Crystal; Case; Functional; Remark; Normalized out-of-plane polarization P/P_bulk in the middle of the film [%]
(001)-oriented polar orthorhombic ZrO2 (space group Pca2_1) between short-circuited (110)-oriented molybdenum electrodes; 8 cation planes thick, bcc Mo strained to fit the film, abrupt single-domain model, polarization counted from cubic fluorite, with 1 O added for each outermost cation at its top interface, polarized toward the top interface; r²SCAN+rVV10; not checked against measurements; 99